Calculated properties

formula	system	functional	remark	result
regular Al-O bond near the interface of the (100) face of orthorhombic HfO2 on amorphous Al2O3	1.1 Å into the amorphous Al2O3 from interface 1, total charge 0, reaction: Al-O + H2 → Al-H + H-O	HISS	one path at one site in one model; an end point may not be fully relaxed; may include a change elsewhere in the stack; r2SCAN's zero-point terms may not suit the hybrids; not checked against measurements	energy at the top of the minimum-energy path relative to the unreacted neutral site and isolated H2 2.66 eV
an O vacancy near the interface of amorphous Al2O3 on monolayer MoS2	6.2 Å into the amorphous Al2O3 from interface 1, total charge 0, reaction: the O vacancy + H2 → 2 H on its cations	HISS	one path at one site in one model; may include a change elsewhere in the stack; more than one step, with one saddle converged; not checked against measurements	energy at the top of the minimum-energy path relative to the unreacted neutral site and isolated H2 0.98 eV
regular In-O bond near the interface of Al2O3 on cation-terminated In0.5Ga0.5As(001)	0.5 Å into the amorphous Al2O3 from interface 1, the upper cation-terminated (001) face of In0.5Ga0.5As against Al2O3, total charge 0, reaction: among the atoms of In-O + H2, a step that breaks As-In, As-In, Ga-O, In-O and H-H and forms In-O, In-O, Ga-H and O-H	r²SCAN	one path at one site in one model; a more direct path may be much lower; not checked against measurements	energy at the top of the minimum-energy path relative to the unreacted neutral site and isolated H2 1.06 eV
O vacancy near the amorphous HfO2/amorphous SiO2 interface (model 2)	5.4 Å into the amorphous HfO2 from interface 1, total charge 0, reaction: among the atoms of the O vacancy + H2, a step that breaks Hf-H, Hf-H, Hf-H and Hf-O and forms Hf-H, Hf-H, Hf-O, Hf-H and Hf-O	r²SCAN	one path at one site in one model; a more direct path may be much lower; not checked against measurements	energy at the top of the minimum-energy path relative to the unreacted neutral site and isolated H2 -0.42 eV
near-interface O vacancy in Al2SiO5/GaN(0001)	0.8 Å into the amorphous Al2SiO5 from interface 1, the Ga face, (0001), of GaN against Al2SiO5, total charge 0, reaction: the O vacancy + H2 → 2 H on its cations	HISS	one path at one site in one model; not checked against measurements	energy at the top of the minimum-energy path relative to the unreacted neutral site and isolated H2 1.44 eV; formation energy of the final state from the neutral site and gas-phase H2 0.14 eV